Calculated properties

CdGeO3 ilmenite in R-3, #148; a calculation of effective masses (r2SCAN on HSE06's structure, without spin-orbit coupling); hole mass in the lightest direction 2.30 mₑ; hole mass in the heaviest direction 3.59 mₑ; holes' distance to the next band at their edge 0.36 eV; least vertical distance from the electrons' band to the next, near its edge, in r2SCAN 4.23 eV; holes' least distance to the next band, among the states near their edge 0.00 eV